Calculated properties

| Formula | Symmetry | System | Method | Remark | Result |
|---|---|---|---|---|---|
| HfPd6Al | P4/mmm, no. 123 | neutral Al vacancy (V(Al)), 32-atom cell, from the pure elements | optPBE-vdW | doubtful: it includes the strain energy of another functional's geometry | energy of formation 3.48 eV |
| Au2Al(001) slab | Pnma, no. 62 | 4.4 Å film | MS-B86bl | doubtful | average DOS within approximately ±0.2 eV of the Fermi level 0.510 states/eV per atom |
| CaMg2Cu4 | I4/mcm, no. 140 | - | SevenNet-0 (machine-learned potential) | - | VRH shear modulus G 11.97 GPa; polycrystalline Young's modulus (Hill) 33.77 GPa; c11 86.20 GPa; c12 46.46 GPa; c13 50.67 GPa; c33 100.6 GPa |
| NaF3(11-20) slab | R-3m, no. 166 | 3.7 Å film | r2SCAN | - | ionization potential 8.80 eV |